hexagonal niobium disilicide (NbSi2) (No. 180), migration of the Al interstitial by PBEsol on r2SCAN geometries (remark: not checked against measurements) -> migration barrier in all three dimensions 0.69 eV, solution energy at the highest saddle point, relative to bulk Al 4.21 eV
wurtzite beryllium oxide (No. 186), vacancy-mediated Cl diffusion on the O sublattice, path: the lowest for long-range travel within one plane, charge +3 by DFT-PBEsol (remark: the pair may not be bound; not checked against measurements) -> migration barrier E_m 2.40 eV
hexagonal titanium diboride (TiB2) (No. 191), vacancy-assisted Sn migration, on Ti's site, paired with a vacancy of Ti by DFT (r2SCAN) (remark: not checked against measurements; an upper bound; activation energies built on it missed their lab check) -> migration barrier within the (001) plane 5.77 eV, upper bound on the 3D migration barrier 8.96 eV, E_saddle,max (solute hops) − E_min (solute–vacancy pair) 1.15 eV
trigonal divanadium nitride (V2N) (No. 162), vacancy-assisted Ga migration, on V's site, paired with a vacancy of V by optB86b-vdW on r2SCAN geometries (remark: not checked against measurements; activation energies built on it missed their lab check) -> migration barrier within the (001) plane 2.83 eV, upper bound on the 3D migration barrier 2.92 eV, E_saddle,max (solute hops) − E_min (solute–vacancy pair) 0.61 eV
hexagonal hafnium diboride (HfB2) (No. 191), vacancy-assisted Mg migration, on Hf's site, paired with a vacancy of Hf by optB86b-vdW on r2SCAN geometries (remark: not checked against measurements; activation energies built on it missed their lab check) -> migration barrier within the (001) plane 5.68 eV, upper bound on the 3D migration barrier 8.89 eV, E_saddle,max (solute hops) − E_min (solute–vacancy pair) 2.34 eV
diffusion of the pair of substitutional Mo and a vacancy on Al sites along the (211) twin boundary in θ-CuAl2 by DFT-PBEsol (remark: not checked against measurements; a lower path may exist) -> barrier height for diffusive migration along [01-1] 1.49 eV, E_m (in-plane, ⊥ [01-1]) 1.49 eV, migration barrier along the easiest direction, referenced to bulk 0.19 eV, migration barrier in the easiest direction minus the bulk's, plus the segregation energy -0.64 eV
Ti2CN (I41/amd), Mn migration by the vacancy mechanism, an ordered alloy, on Ti's site, paired with a vacancy of Ti by DFT (r2SCAN) (remark: not checked against measurements; activation energies built on it missed their lab check) -> migration barrier in all three dimensions 4.11 eV, E_saddle,max (solute hops) − E_min (solute–vacancy pair) 2.74 eV
trigonal tantalum hemicarbide (Ta2C) (No. 164), migration of the Ge interstitial by RPBE on r2SCAN geometries (remark: not checked against measurements) -> migration barrier within the (001) plane 3.24 eV, upper bound on the 3D migration barrier 4.30 eV, solution energy at the highest saddle point, relative to bulk Ge 8.04 eV, E_int − E_min, with E_int for the true interstitial and E_min for the lowest-energy form, on a host site 0.20 eV, diffusion barrier between interstitial sites, excluding paths that rest on a host atom's site 3.04 eV
diffusion of the Ru vacancy along the coincidence interface of RuAl(110) with Ti-terminated TiN(111), matched at 13:21 surface cells, rotated by 11.3°, TiN strained by 1.7% and -1.2% by DFT-PBEsol (remark: the same calculation in r2SCAN missed its lab check; an idealized interface) -> barrier height for diffusive migration along [001] 2.47 eV, barrier height for diffusive migration along [1-10] 2.42 eV, migration barrier along the easiest direction, referenced to bulk 0.23 eV, migration barrier in the easiest direction minus the bulk's, plus the segregation energy -0.15 eV
RuSi (Pm-3m), Ta migration by the vacancy mechanism, on Ru's site, paired with a vacancy of Ru by RPBE on r2SCAN geometries (remark: not checked against measurements; an upper bound; activation energies built on it missed their lab check) -> migration barrier in all three dimensions 3.05 eV, E_saddle,max (solute hops) − E_min (solute–vacancy pair) 2.30 eV
cubic molybdenum (Mo) (No. 229), vacancy-assisted Sc migration, on Mo's site, paired with a vacancy of Mo by DFT (r2SCAN) (remark: not checked against measurements) -> migration barrier in all three dimensions 1.41 eV, E_saddle,max (solute hops) − E_min (solute–vacancy pair) 0.73 eV, binding energy of the solute–vacancy pair (positive values mean binding) 0.10 eV
cubic RuTi (No. 221), vacancy-assisted Hf migration, on Ti's site, paired with a vacancy of Ti by DFT (r2SCAN) (remark: not checked against measurements; activation energies built on it missed their lab check) -> migration barrier in all three dimensions 2.80 eV, E_saddle,max (solute hops) − E_min (solute–vacancy pair) 2.80 eV
diffusion of the pair of substitutional B and a vacancy on Si sites along the Σ11 (113)[1-10] symmetric tilt grain boundary in fluorite CoSi2 by DFT (r2SCAN) (remark: not checked against measurements; a lower path may exist) -> barrier height for diffusive migration along [1-10] 2.12 eV, barrier height for diffusive migration along [33-2] 2.81 eV, migration barrier along the easiest direction, referenced to bulk 0.71 eV, migration barrier in the easiest direction minus the bulk's, plus the segregation energy -1.59 eV
cubic titanium carbide (TiC) (No. 225), vacancy-assisted Bi migration, on Ti's site, paired with a vacancy of Ti by DFT (r2SCAN) (remark: not checked against measurements; a lower path may be missing; activation energies built on it missed their lab check) -> migration barrier in all three dimensions 5.63 eV, E_saddle,max (solute hops) − E_min (solute–vacancy pair) 5.63 eV
cubic silver (Ag) (No. 225), vacancy-assisted Sc migration, on Ag's site, paired with a vacancy of Ag by DFT (r2SCAN) (remark: not checked against measurements) -> migration barrier in all three dimensions 0.59 eV, E_saddle,max (solute hops) − E_min (solute–vacancy pair) 0.58 eV, binding energy of the solute–vacancy pair (positive values mean binding) 0.02 eV
cubic ruthenium aluminide (RuAl) (No. 221), vacancy-assisted Sb migration, on Al's site, paired with a vacancy of Al by optB86b-vdW on r2SCAN geometries (remark: not checked against measurements; a structure wasn't relaxed in its final electronic state; activation energies built on it missed their lab check) -> migration barrier in all three dimensions 3.18 eV, E_saddle,max (solute hops) − E_min (solute–vacancy pair) 3.18 eV
hexagonal tantalum nitride (TaN) (No. 187), vacancy-assisted Sb migration, on Ta's site, paired with a vacancy of Ta by optB86b-vdW on r2SCAN geometries (remark: not checked against measurements; activation energies built on it missed their lab check) -> migration barrier within the (001) plane 3.75 eV, upper bound on the 3D migration barrier 4.17 eV, E_saddle,max (solute hops) − E_min (solute–vacancy pair) 1.67 eV
hexagonal molybdenum monocarbide (MoC) (No. 187), vacancy-assisted Ni migration, on Mo's site, paired with a vacancy of Mo by PBEsol on r2SCAN geometries (remark: not checked against measurements; activation energies built on it missed their lab check) -> migration barrier within the (001) plane 2.92 eV, upper bound on the 3D migration barrier 3.47 eV, E_saddle,max (solute hops) − E_min (solute–vacancy pair) 2.06 eV
hexagonal zirconium diboride (ZrB2) (No. 191), migration of the vanadium interstitial by RPBE on r2SCAN geometries (remark: not checked against measurements) -> migration barrier within the (001) plane 1.10 eV, migration barrier in all three dimensions 1.22 eV
tetragonal TiAlN2 (No. 141), vacancy-mediated Cd diffusion on the N sublattice, an ordered alloy by RPBE on r2SCAN geometries (remark: not checked against measurements; activation energies built on it missed their lab check) -> migration barrier within the (001) plane 3.23 eV, upper bound on the 3D migration barrier 3.33 eV
hexagonal vanadium aluminum carbide (V2AlC) (No. 194), migration of the Ir interstitial by optB86b-vdW on r2SCAN geometries (remark: not checked against measurements) -> migration barrier within the (001) plane 0.18 eV, upper bound on the 3D migration barrier 5.90 eV, solution energy at the highest saddle point, relative to bulk Ir 2.43 eV
α-quartz GeO2 (P3121), C migration by the vacancy mechanism, path: the lowest for long-range travel, on O's site, paired with a vacancy of O, charge 0 by hybrid DFT (HSE06) (remark: not checked against measurements) -> migration barrier E_m 2.72 eV
ZrN (Fm-3m), Sc migration by the vacancy mechanism, on Zr's site, paired with a vacancy of Zr by RPBE on r2SCAN geometries (remark: not checked against measurements; activation energies built on it missed their lab check) -> migration barrier in all three dimensions 4.13 eV, E_saddle,max (solute hops) − E_min (solute–vacancy pair) 3.48 eV
diffusion of the pair of substitutional Sn and a vacancy on Si sites along the (011) twin boundary in C54 TiSi2, with a the shortest axis and c the longest by DFT (r2SCAN) (remark: not checked against measurements) -> barrier height for diffusive migration along [100] 1.71 eV, barrier height for diffusive migration along [01-1] 1.66 eV, migration barrier along the easiest direction, referenced to bulk 0.86 eV, migration barrier in the easiest direction minus the bulk's, plus the segregation energy -0.12 eV
hexagonal Ti2AlC (No. 194), vacancy-assisted Mg migration, on Al's site, paired with a vacancy of Al by RPBE on r2SCAN geometries (remark: not checked against measurements; activation energies built on it missed their lab check) -> migration barrier within the (001) plane 0.80 eV, E_saddle,max (solute hops) − E_min (solute–vacancy pair) 0.75 eV
diffusion of the pair of substitutional Cl and a vacancy on Si sites in bulk tetragonal WSi2 by RPBE (remark: the same calculation in r2SCAN missed its lab check) -> migration activation energy 1.36 eV
diffusion of the pair of substitutional W and a vacancy on Al sites along the Σ5 (310)[001] symmetric tilt grain boundary in CsCl-type IrAl by RPBE (remark: not checked against measurements; not relaxed in its magnetic state) -> barrier height for diffusive migration along [001] 2.23 eV, migration barrier along the easiest direction, referenced to bulk -1.37 eV, migration barrier in the easiest direction minus the bulk's, plus the segregation energy -2.66 eV
diffusion of the pair of substitutional Si and a vacancy on Ni sites along the Σ3 (112)[1-10] symmetric tilt grain boundary in CsCl-type NiAl by RPBE (remark: not checked against measurements; the defect's lowest form includes an antisite, and might come apart; a path might leave an antisite behind; a lower path may exist) -> barrier height for diffusive migration along [1-10] 1.95 eV, barrier height for diffusive migration along [11-1] 2.40 eV, migration barrier along the easiest direction, referenced to bulk -0.16 eV, migration barrier in the easiest direction minus the bulk's, plus the segregation energy -0.82 eV
diffusion of the B interstitial or interstitialcy along the Σ5 (210)[001] symmetric tilt grain boundary in diamond-cubic Si, charge +1 by DD-PBE0 (remark: not checked against measurements; no finite-size charge correction) -> barrier height for diffusive migration along [001] 1.01 eV, barrier height for diffusive migration along [1-20] 1.12 eV, migration barrier along the easiest direction, referenced to bulk 0.19 eV
hexagonal tantalum diboride (TaB2) (No. 191), migration of the Mo interstitial by DFT (r2SCAN) (remark: not checked against measurements; the ideal crystal is unstable in this method) -> migration barrier within the (001) plane 2.74 eV, upper bound on the 3D migration barrier 3.15 eV, solution energy at the highest saddle point, relative to bulk Mo 12.18 eV, E_int − E_min, with E_int for the true interstitial and E_min for the lowest-energy form, on a host site 1.75 eV, diffusion barrier between interstitial sites, excluding paths that rest on a host atom's site 1.27 eV
tetragonal Ru2Al3 (No. 139), vacancy-assisted Os migration, on Al's site, paired with a vacancy of Al by PBEsol on r2SCAN geometries (remark: not checked against measurements; an upper bound; activation energies built on it missed their lab check) -> migration barrier within the (001) plane 1.08 eV, upper bound on the 3D migration barrier 2.98 eV, E_saddle,max (solute hops) − E_min (solute–vacancy pair) 0.78 eV
zinc-blende ZnS (F-43m), B migration by the interstitial mechanism, path: the lowest for long-range travel, charge -1 by DFT-PBEsol (remark: not checked against measurements) -> migration barrier E_m 0.61 eV